{"formula": "AcOH/Ru(10-10) (clean surface)", "case": "not dissociated, surface concentration 1.09E14 cm-2", "xc": "vdW-DF2", "shortest interfacial C-Ru bond, adsorbate C to substrate Ru [Å]": 2.19}